Computed values

With optB88-vdW, we obtain for InAl5N4P2 (Cm) an average DOS within approximately ±0.4 eV of the Fermi level of 0.043 states/eV per atom.
Calculations on lead substituting for antimony in Pt1 Sb2 Zr6 (P31m) (1/12 substitution) with PBEsol yield an average DOS within approximately ±0.4 eV of the Fermi level of 0.749 states/eV per atom.
With N12, we obtain for gallium substituting for tin in La3 Ni1 Pd2 Sn3 (P31m) (1/9 substitution) an average DOS within approximately ±0.4 eV of the Fermi level of 0.483 states/eV per atom.
Calculations on GeCr2VSe6 (R3) with r2SCAN yield an average DOS within approximately ±0.4 eV of the Fermi level of 0.331 states/eV per atom, a spin polarisation in the vicinity of the Fermi level of 37.91 % and a maximum local spin moment of 3.049 μB.
With rVV10, we obtain for Hf1 Pt3 S2 Se6 (Cm) (remark: doubtful: it relaxed to a cell whose proportions differ from the given one's by over 8%) an average DOS within approximately ±0.4 eV of the Fermi level of 0.190 states/eV per atom.
With r2SCAN, we obtain for In1 N1 Zr3 (Cmcm) an average DOS within approximately ±0.4 eV of the Fermi level of 0.531 states/eV per atom.
With r2SCAN+rVV10, we obtain for Se4 Ta1 W1 (Pmma) an average DOS within approximately ±0.4 eV of the Fermi level of 0.427 states/eV per atom.
Calculations on calcium substituting for yttrium in CrB-type yttrium monosilicide (1/16 substitution) with HSE06 yield an average DOS within approximately ±0.4 eV of the Fermi level of 0.412 states/eV per atom.
Calculations on Hf substituting for Ti (14-fold site) in Ti3Ru (P4/mmm) (1 in 24) with r2SCAN+SOC yield an average DOS within approximately ±0.4 eV of the Fermi level of 1.088 states/eV per atom.
With vdW-DF2, we obtain for a neutral vacant platinum site in Pt1 S1 Se2 Y4 (P2/m) (32-atom supercell) an average DOS within approximately ±0.4 eV of the Fermi level of 0.592 states/eV per atom.
Calculations on sodium substituting for calcium in Al1 Ca1 Ga2 In1 Ir1 (Pmma) (1/4 substitution) with PBEsol yield an average DOS within approximately ±0.4 eV of the Fermi level of 0.294 states/eV per atom.
With PBEsol+SOC, we obtain for Fe5 Ga2 Si1 (I4/mmm) an average DOS within approximately ±0.4 eV of the Fermi level of 0.853 states/eV per atom, a maximum local spin moment of 2.123 μB and a maximum absolute site-resolved orbital moment m_orb of 0.045 μB.
With rSCAN, we obtain for lead substituting for germanium in Al1 C2 Ge1 Mo4 (P-6m2) (1/4 substitution) an average DOS within approximately ±0.4 eV of the Fermi level of 0.567 states/eV per atom.
Calculations on Ag1 Ba2 Zn3 (Fmmm) with r2SCAN+SOC yield an average DOS within approximately ±0.4 eV of the Fermi level of 0.697 states/eV per atom.
With r2SCAN, we obtain for Ga2 Mn1 Pd9 (P4/mmm) (remark: not the ground state) an average DOS within approximately ±0.4 eV of the Fermi level of 0.734 states/eV per atom, a spin polarisation in the vicinity of the Fermi level of -1.44 % and a maximum local spin moment of 4.188 μB.
With BEEF-vdW, we obtain for Al3 Fe4 V1 (P4/mmm) an average DOS within approximately ±0.4 eV of the Fermi level of 0.802 states/eV per atom, a spin polarisation in the vicinity of the Fermi level of -46.73 % and a maximum local spin moment of 0.742 μB.
With PBEsol, we obtain for Pt4 Rh1 Ta5 (P4/mmm) an average DOS within approximately ±0.4 eV of the Fermi level of 0.631 states/eV per atom.
Calculations on hafnium substituting for niobium (site 1 of 2) in Mo4 Nb3 Ti1 (Pmmm) (16.7% Hf doping) with vdW-DF2 (remark: doubtful) yield an average DOS within approximately ±0.4 eV of the Fermi level of 1.155 states/eV per atom.
Calculations on a neutral vacant lanthanum site in Co1 H6 La1 Sr1 (F-43m) (36-atom supercell) with PBEsol yield an average DOS within approximately ±0.4 eV of the Fermi level of 0.303 states/eV per atom and a maximum local spin moment of 0.000 μB.
Calculations on Li substituting for Al in Ti3AlC2 (P63/mmc) (1 in 8) with PBEsol yield an average DOS within approximately ±0.4 eV of the Fermi level of 0.390 states/eV per atom.
Calculations on C1 N3 Ti6 V2 (Cm) with HISS yield an average DOS within approximately ±0.4 eV of the Fermi level of 0.401 states/eV per atom.
Calculations on MgYAu2 (P63/mmc) with r2SCAN+SOC yield an average DOS within approximately ±0.4 eV of the Fermi level of 0.488 states/eV per atom.
Calculations on bismuth substituting for tungsten in tungsten diphosphide (C2/m) (1/12 substitution) with WC yield an average DOS within approximately ±0.4 eV of the Fermi level of 0.359 states/eV per atom.
Calculations on Ba3 Ga5 (P63/mmc) with r2SCAN+SOC yield an average DOS within approximately ±0.4 eV of the Fermi level of 0.406 states/eV per atom.